Calculated properties

Compound & Space group & Case & Method & Remark & Result \\
\hline
IGZO & R3m & Pt_i center & DD-RSH-CAM & this charge state isn't settled & nearest-neighbour distance dNN of Pt (neighbour: O), charge +4 1.98 Å; nearest-neighbour distance dNN of Pt (neighbour: O), charge +2 1.98 Å \\
aqueous half-reaction [Cu(NO3)(H2O)5]⁺ + e⁻ ⇌ [Cu(NO3)(H2O)3] + 2 H2O & - & ligand, in any protonation state: nitrate & ωB97M-V/SMD//B3LYP-D4 with no outer waters and a literature proton hydration energy & this method missed its lab check; the method's mean absolute error on like measurements is 0.49 V & standard redox potential (vs. SHE) 0.66 V \\
a-In-Zn-O (cation ratio In:Zn = 1:5) & - & O atom (bonded to 4 Zn at 1.93 to 2.07 Å), quenched sample no. 2, free of defects & r²SCAN & such values missed their lab check; a learned potential made the glass & ¹⁷O C_Q -1.39 MHz; electric field gradient asymmetry parameter 0.70 \\
reaction CoO(iPr-amd)* → CoO* + iPr-amd* on Co(0001) & - & iPr-amd: N,N'-diisopropylacetamidinate & optB88-vdW//rev-vdW-DF2 & the same calculation in rev-vdW-DF2 missed its lab check & ETS − EIS, with the adsorbed reactant as initial state 0.94 eV \\